Computed values

LDA predicts that Ag<sub>2</sub>ZnSiSeS<sub>3</sub> in P1, triclinic (remark: doubtful) has a direction-averaged hole mass m<sub>h</sub> (harmonic mean) of 0.814 m₀.
HSE06 gives GdGaO3 in R-3c (remark: doubtful) a direction-averaged hole mass m<sub>h</sub> (harmonic mean) of 1.326 m₀.
PBEsol predicts that Ca<sub>2</sub>TiGeO<sub>6</sub> in Fm-3m, cubic (remark: doubtful) has a direction-averaged hole mass m<sub>h</sub> (harmonic mean) of 1.058 m₀.
MVS gives LiYPdSi in F-43m, cubic a direction-averaged hole mass m<sub>h</sub> (harmonic mean) of 0.200 m₀.
PBEsol predicts that YAlO3 in Imma has a direction-averaged hole mass m<sub>h</sub> (harmonic mean) of 0.988 m₀, a Hill shear modulus of 103.6 GPa, a VRH Young's modulus of 264.8 GPa, a frequency of the highest optical mode at Γ in the computed cell of 756.8 cm⁻¹, a ν<sub>H</sub> of 0.278 and a longitudinal wave velocity of the polycrystalline aggregate of 7.899 km s⁻¹. In experiments on YAlO3 (perovskite structure, Pnma), the longitudinal speed of sound is 8.12 km/s (polycrystal).
PBEsol gives RbCaSbI<sub>6</sub> in P312, trigonal (remark: doubtful) a direction-averaged hole mass m<sub>h</sub> (harmonic mean) of 5.729 m₀.
PBEsol predicts that InAlN<sub>2</sub> in P3m1, trigonal (ε_[0001] = +1%, uniaxial) has a direction-averaged hole mass m<sub>h</sub> (harmonic mean) of 0.378 m₀, a strain energy per atom of 1.106 meV/atom and an axial stress under uniaxial loading (tensile positive) of 2.867 GPa.
PBEsol gives NaAuBaTeSe in P2 (remark: doubtful) a direction-averaged hole mass m<sub>h</sub> (harmonic mean) of 0.711 m₀.